When the (11-2) surface plane of FeCo4Ga intermetallic (space group #12) is calculated with DFT (r2SCAN), the surface energy is 2.15 J/m². When the (001) surface plane of Ti4V3Mn5 intermetallic (space group #38) is calculated with DFT (r2SCAN), the surface energy is 2.31 J/m².